{"compound": "CoCs2H6Na", "space_group": "P-3m1, no. 164", "method": "r²SCAN", "electron effective mass [m_e]": 1.10}
{"compound": "KLiMnBr6", "space_group": "P312", "method": "r2SCAN+U+rVV10", "electron effective mass [m_e]": 5.60}
{"compound": "Cs3PaS8", "space_group": "I-42m", "method": "r2SCAN+rVV10", "electron effective mass [m_e]": 13.00}
{"compound": "BiCaO6Sc2", "space_group": "R3, no. 146", "method": "r²SCAN", "electron effective mass [m_e]": 6.80}
{"compound": "AsBaNbO6", "space_group": "P312, no. 149", "method": "r²SCAN", "electron effective mass [m_e]": 0.81}
{"compound": "C4H7N5O2", "space_group": "P21/c, no. 14", "method": "r2SCAN+rVV10", "electron effective mass [m_e]": 3.30}
{"compound": "LaOSe", "space_group": "I4/mmm, no. 139", "method": "r²SCAN", "electron effective mass [m_e]": 0.64}
{"compound": "MoRb2S3", "space_group": "P-1, no. 2", "method": "r2SCAN+rVV10", "electron effective mass [m_e]": 5.10}
{"compound": "ordered RbSr0.5Ca0.5As", "space_group": "P-4m2, no. 115", "method": "r2SCAN+rVV10", "electron effective mass [m_e]": 0.26}
{"compound": "LiU3O8", "space_group": "Amm2", "method": "r2SCAN+U", "electron effective mass [m_e]": 17.00}
{"compound": "Cr2FeO24P6Ti3", "space_group": "P1, no. 1", "method": "r2SCAN+U", "electron effective mass [m_e]": 35.00}
{"compound": "gadolinium(II) chloride", "space_group": "R3m, no. 160", "method": "r2SCAN+rVV10", "electron effective mass [m_e]": 13.00}
{"compound": "BiHK4", "space_group": "Cmcm, no. 63", "method": "r2SCAN+rVV10", "electron effective mass [m_e]": 0.46}
{"compound": "Ru4H3BC12O12", "space_group": "Cm, no. 8", "method": "r2SCAN+rVV10", "electron effective mass [m_e]": 11.00}
{"compound": "O5PbSiTi", "space_group": "C2/c, no. 15", "method": "r²SCAN", "electron effective mass [m_e]": 2.30}
{"compound": "AgBr4Ca", "space_group": "P21/c, no. 14", "method": "r2SCAN+rVV10", "electron effective mass [m_e]": 26.00}
{"compound": "Br8Li6Zn", "space_group": "Fm-3m, no. 225", "method": "r²SCAN", "electron effective mass [m_e]": 0.45}
{"compound": "NiCr2Se4", "space_group": "C2/m", "method": "r²SCAN", "electron effective mass [m_e]": 1.20}
{"compound": "Ge3Li2MnO8", "space_group": "R-3m, no. 166", "method": "r2SCAN+U", "electron effective mass [m_e]": 0.41}
{"compound": "O6PSr3", "space_group": "Cmc21, no. 36", "method": "r²SCAN", "electron effective mass [m_e]": 3.90}
{"compound": "Br6HoK3", "space_group": "P21/c, no. 14", "method": "r2SCAN+rVV10", "electron effective mass [m_e]": 7.60}
{"compound": "FeLi4NbO6", "space_group": "C2, no. 5", "method": "r2SCAN+U", "electron effective mass [m_e]": 14.00}
{"compound": "BaAg2SnF8", "space_group": "P2/m", "method": "r²SCAN", "electron effective mass [m_e]": 0.56}
{"compound": "K2LaPrS4", "space_group": "P2/m", "method": "r2SCAN+rVV10", "electron effective mass [m_e]": 0.66}
{"compound": "Na2PmPuTe4", "space_group": "P2/m, no. 10", "method": "r2SCAN+rVV10", "electron effective mass [m_e]": 9.90}
{"compound": "Au2InAsSe4", "space_group": "P1", "method": "r2SCAN+rVV10", "electron effective mass [m_e]": 0.43}
{"compound": "GdCu2O4", "space_group": "I41/a", "method": "r²SCAN", "electron effective mass [m_e]": 1.10}
{"compound": "CrF5Sc", "space_group": "P21/c, no. 14", "method": "r2SCAN+U", "electron effective mass [m_e]": 3.60}
{"compound": "Eu3O8V2", "space_group": "C2, no. 5", "method": "r²SCAN", "electron effective mass [m_e]": 3.90}
{"compound": "Rb2PdI2Br2", "space_group": "Pmm2", "method": "r2SCAN+rVV10", "electron effective mass [m_e]": 0.74}
{"compound": "LiNbSSe", "space_group": "P-3m1, no. 164", "method": "r²SCAN", "electron effective mass [m_e]": 0.65}
{"compound": "C10H8O4", "space_group": "C2/c, no. 15", "method": "r2SCAN+rVV10", "electron effective mass [m_e]": 1.80}